r²SCAN predicts that monoclinic YScZr2As4 (yttrium scandium zirconium arsenide) [P2/m] has an yttrium electric field gradient (Vzz) of 0.57 ×10²¹ V/m², a quadrupole asymmetry parameter for yttrium of 0.63, a scandium electric field gradient (Vzz) of 0.44 ×10²¹ V/m², a quadrupole asymmetry parameter for scandium of 0.32, a modulus of the scandium nuclear quadrupole coupling e²Qq/h of 2.33 MHz and a highest ν_NQR(Sc) of 0.494 MHz.